Simulation summary

| Crystal | Space group | System | measured | Method | Remark | Result |
|---|---|---|---|---|---|---|
| ordered Mg<sub>0.25</sub>Hg<sub>0.5</sub>Cd<sub>0.25</sub>S | No. 121 | - | - | HSEsol | - | net magnetic moment μ 0.00 Bohr magnetons per atom |
| Ba<sub>3</sub>RuO<sub>6</sub> (barium ruthenium oxide) | No. 14 | - | - | r²SCAN+rVV10 | - | bulk modulus B 100 GPa |
| TiW | Fd-3m | (100) surface | - | r²SCAN | - | work function φ 3.68 eV |
| CaGdO2 | R-3m | interstitial S | - | r²SCAN | with one O atom pushed out of its site, with the framework broken | binding energy for single-S insertion 0.73 eV |
| Zr3O3N2 | Cmcm | - | - | HSE | - | computed E<sub>g</sub>^dir 4.22 eV; computed electronic band gap E<sub>g</sub> with SOC included 4.09 eV |
| FeBe<sub>3</sub>Cd<sub>4</sub>Sn<sub>8</sub>P<sub>16</sub> | No. 82 | - | - | r²SCAN | - | max. atomic moment 3.02 Bohr magnetons; magnetisation μ<sub>0M</sub> 0.00 T; energy change from FM to the most stable non-FM ordering -21 meV per magnetic atom |
| InSbO<sub>3</sub> | No. 148 | - | - | HSE | - | computed E<sub>g</sub> 1.50 eV |
| CaIrO3-type aluminium oxide | - | - | Al2O3 (phase not stated): density 3.97 g/cm³ (fibre), cohesive energy 3077 kJ/mol (298 K, atomisation enthalpy at 25 C, from thermochemical cycle) | r²SCAN+rVV10 | - | density ρ 4.17 g/cc; E<sub>compound</sub> − E<sub>competing</sub> phases 288 meV/atom; cohesive energy (E<sub>coh</sub>) 6.29 eV/atom |
| KGdCuO3 | C2/m | - | - | r²SCAN+U+rVV10 | - | max. atomic moment 6.86 Bohr magnetons; magnetisation μ<sub>0M</sub> 0.00 T; energy change from FM to the most stable non-FM ordering -81 meV per magnetic atom |
| intermetallic Ta<sub>5</sub>GaSn<sub>2</sub> (211) | No. 140 | - | - | r²SCAN | - | specific surface energy 2.08 J m⁻² |
| chalcopyrite silver indium disulfide | No. 122 | neutral Ag monovacancy (V<sub>Ag</sub>) | - | r²SCAN+rVV10 with the RPA's correction | - | formation energy of a neutral Ag vacancy including the random phase approximation correction 1.24 eV |
| ordered Sn<sub>0.9375</sub>Ge<sub>0.0625</sub>S<sub>2</sub> (10-11) | No. 166 | - | - | r²SCAN | - | specific surface energy 0.39 J m⁻² |
| Mg3AuAl4(HPO4)4(PO4)4·8H2O | P1 | - | - | r²SCAN | the magnetic order is undecided | net magnetic moment μ 0.01 Bohr magnetons per atom |
| Pb<sub>27</sub>Ti<sub>2</sub>MoO<sub>33</sub> (lead titanium molybdenum oxide) | No. 1 | - | - | r²SCAN+rVV10 | - | formation energy -1.51 eV/atom |
| InGeSe | No. 166 | - | - | HSE | - | computed E<sub>g</sub>^dir 0.97 eV; computed electronic band gap E<sub>g</sub> with SOC included 0.94 eV; density ρ 5.06 g/cc; E<sub>compound</sub> − E<sub>competing</sub> phases 6 meV/atom |
| sodalite-type C4A3 (110) | - | - | - | r²SCAN | - | E<sub>vac</sub> − E<sub>VBM</sub> 4.81 eV |